Calculations on the band of the O-H stretch of hydrogen-bonded OH bonded to Si (one mode per cell) at the reacting site after the step O-H* + MoCl5 → O-MoCl4* + HCl on low-cristobalite SiO2(101) (single-silanol coverage: 4.9 nm⁻²) (cell area 1.6 nm²) with GGA-PBEsol (remark: such values missed their lab check in r2SCAN+rVV10; the product may have lower forms) yield a vibrational frequency in the harmonic approximation of 3430 cm-1.